Compound  System  Theory  Remark  Defect-induced shift in the Al 2p binding energy of the same atom [eV]
Ti$_3$AlC(001)/amorphous HfO$_2$/Ti$_3$AlC(001)  Al atom (bonded to 1 O at 1.84 Å and 8 Ti at 2.67 to 3.21 Å; bonded to the added O; 4.1 Å into the electrode from the electrode's outer plane) at interstitial O (4.0 Å into the electrode from the electrode's outer plane) in a stack  LAK ΔSCF on r²SCAN geometries  atoms' shifts narrowly missed their lab check; one small model of the interface; the stack's own moments are left out; the frozen core made Al's shifts 12% off in test molecules  0.54